Within r²SCAN, GaAl2B2P5 (space group R3m) (on the lattice of GaAl2B2As5) is found to have a median optical excitation energy of 4.895 eV.

VPt2S6 (space group P-3m1) was studied in OFR2, where its total magnetic moment per atom equals 0.13 μB per atom.